Computed values

C4N5S3Cl3 (space group P21/m) | r2SCAN with spin–orbit coupling | valence spin splitting: 0.00 meV | valence spin splitting coefficient α: 0.00 eV Å | conduction spin splitting: 0.00 meV | conduction spin splitting coefficient α: 0.00 eV Å